DFT results

Crystal; Space group; System; Method; Result
BaTa2O6 (barium tantalum oxide); P-31m; (0001) biaxial strain, ε_∥ = +1.6%, ε_⊥ = 0; BLYP; "strain energy per atom 7.585 meV per atom; average in-plane stress (tensile positive) 4.867 GPa"
cubic CdF2; -; -2.25% strain along the [111] axis, no transverse cell relaxation; r2SCAN; "strain energy per atom 3.872 meV per atom; uniaxial stress σ (positive in tension) -3.617 GPa"
Al3NP2; P-4m2; -1.5% [001] uniaxial strain; PBEsol; "strain energy per atom 0.833 meV per atom; uniaxial stress σ (positive in tension) -1.040 GPa"
Li3Tl2Br5 (lithium thallium bromide); C2/m; (001) biaxial strain, ε_∥ = +1%, ε_⊥ = 0; MACE-MPA-0 (machine-learned potential); "strain energy per atom 0.757 meV per atom; average in-plane stress (tensile positive) 0.406 GPa"